Simulation summary

amorphous In-Ga oxide (In:Ga = 1:5), In atom (neighbours O at 2.11, 2.14, 2.16 and 2.19 Å; H at 2.33 Å; nearest metal Ga at 2.85 Å; 2.17 Å from the defect) with the most spin in its sphere at an O vacancy with one H 2.8 Å away (charge 0; as H on metal; the missing O was bonded to 1 In and 2 Ga; the metals nearest to the vacant site are Ga at 2.1 Å, In at 2.2 Å, Ga at 2.6 Å, In at 2.8 Å and Ga at 3.2 Å) by r2SCAN meta-GGA (remark: a learned potential made the glass; this form is never the stable one in HSE06) => s-projected atomic spin population (PAW sphere) 0.143 electrons, p-orbital spin population in the atom's PAW sphere 0.068 electrons, local d spin magnetization in the PAW sphere 0.009 electrons
an extra Rh atom in amorphous SiO2 with one OH group to six Si, charge +1, mean over cells by HSE06 on r2SCAN geometries (remark: not checked against measurements; the glass is a bond-switching model) => migration barrier over 10 Å from the lowest-energy site 0.80 eV
F-43m phase of ZnTe with Br-for-Te substitution at 6.25% of the Te positions (doping level 1.1×10²¹ cm⁻³), periodic array of neutral dopants, at the undoped r2SCAN+rVV10 lattice, no spin-orbit coupling by LAK on r2SCAN geometries (remark: not checked against measurements) => band-unfolding weight on the Fermi surface 58 %, Br-derived fraction of the band at the Fermi level E_F 5.6 %, projection of the pristine host band onto the atom the dopant replaces, at the Fermi surface 2.8 %
reaction SiH3CH3* → CH3* + SiH3* on Si-terminated PtSi(011) (axes b < a < c) precovered with 3.8 CH2CHCH2 per nm², 1.58 nm² cell by rev-vdW-DF2 (remark: this method missed its lab check on clean surfaces' barriers; the barrier may be too high, as the path starts above the reactants' lowest state) => intrinsic activation energy of the surface step, from the adsorbed reactant 2.26 eV, reverse activation barrier from the separately adsorbed products 2.76 eV, E_a,app (from the gas-phase reactant) 1.90 eV, ΔE_TS relative to the clean surface (gas-phase reference for both) 0.97 eV
amorphous InGaZnO_x (In/Ga/Zn molar ratio 1/3/2), O atom (of those within 4 Å) whose 1s level changes most at an O vacancy holding one H (charge +1) by r2SCAN ΔSCF (remark: not checked against measurements; a learned potential made the glass; without the cell's charged background, about 0.2 eV higher per unit of positive charge; some sites include a lasting rearrangement of the glass) => site-averaged O 1s CLS (24 sites, site BE minus mean O BE in the defect-free film) 0.32 eV, ΔBE(O 1s) relative to the O mean in the defect-free film (min of 24 sites) -0.88 eV, O 1s BE shift vs. the defect-free film's O mean (highest of 24 sites) 1.13 eV, ΔE_B(O 1s) averaged over the 6 sites with a first coordination shell of 2 Ga and 1 Zn, measured from the mean O value in the film without defects 0.13 eV, ΔE_B(O 1s) averaged over the 3 sites with a first coordination shell of 1 In and 2 Ga, measured from the mean O value in the film without defects 0.45 eV
near-interfacial O_i defect in an a-Al2O3/a-InGa3Zn2O8 stack, 0.2 Å into the amorphous Al2O3 from interface 1, bonded to 1 Ga + 1 O at charge +1, bonded to 2 Ga + 1 Zn at charge -2 by HSE06 hybrid DFT (remark: one site in one model; its depth differs with its charge; this method missed its lab check) => defect effective U parameter centered on charge state 0 0.84 eV, defect effective U parameter centered on charge state -1 -0.73 eV
Ni on Si's site near the interface of pseudomorphic Si0.75Ge0.25 on Si(001), 1.9 Å into the Si from interface 1, at a site bonded to 4 Si by HISS (remark: one site in one model) => defect transition level (0/-1) above E_V of Si0.75Ge0.25 0.46 eV, defect transition level (-1/-2) above E_V of Si0.75Ge0.25 0.87 eV
amorphous In-Ga-Zn oxide (In:Ga:Zn = 1:1:4), Ga atom (bonded to 4 O; 3.94 Å from the defect) at interstitial H (charge -1; as a hydroxyl; nearest metals Zn at 2.3 Å, Zn at 2.5 Å, Zn at 2.5 Å, Zn at 2.6 Å and Zn at 2.9 Å) by HSE06 on r2SCAN geometries (remark: such values missed their lab check; a learned potential made the glass; metals trap two of the electrons, and in HSE06 such forms are almost never as stable as charge +1; includes a lasting rearrangement of the glass) => quadrupole interaction constant C_Q of the ⁷¹Ga nucleus 20.4 MHz